## BaSrF4 (R-3m), (11-20) surface, 8.6 Å film
HSE06@PBE results
conduction band minimum below the vacuum level: 0.79 eV

## W2SSe3 (Pmc21), sheet, 1 layer
r2SCAN results
remark: doubtful
conduction band minimum below the vacuum level: 3.87 eV

## GaAlAsSb (P3m1), (11-20) surface, 10.6 Å film
PBE+D3(BJ) results
conduction band minimum below the vacuum level: 3.76 eV

## ZrPtS2Se2, 2D sheet
PBE results
remark: doubtful
conduction band minimum below the vacuum level: 4.90 eV

## WSTe (No. 160), 2D sheet, 2 layers thick
PBE+D3(BJ) results
remark: doubtful
conduction band minimum below the vacuum level: 5.63 eV

## HfTiS6 (No. 6), 2D sheet, 1-layer slab
PBE+D3(BJ) results
remark: doubtful
conduction band minimum below the vacuum level: 5.23 eV

## HgZnS2(11-20) (No. 156), film thickness 8.0 Å
PBE results
conduction band minimum below the vacuum level: 4.45 eV

## InSb3Se3Te3 (No. 6), 2D sheet, 2 layers thick
PBE+D3(BJ) results
remark: doubtful
conduction band minimum below the vacuum level: 4.95 eV

## In2GaAlAs4(010) (No. 8), film thickness 4.2 Å
PBE results
conduction band minimum below the vacuum level: 3.59 eV

## BiSb3STe5 (No. 8), 2D sheet, 2 layers thick
LDA results
remark: doubtful
conduction band minimum below the vacuum level: 4.40 eV

## orthorhombic tin monosulfide (No. 62), 2D sheet, 3 layers thick
LDA results
conduction band minimum below the vacuum level: 3.74 eV
experiment: SnS (Pnma): electron affinity = 3.65 eV (single crystal, 300 K, XPS and IPES)

## LiGaO2 (P41212), (001) surface, 4.8 Å film
LDA results
conduction band minimum below the vacuum level: 3.81 eV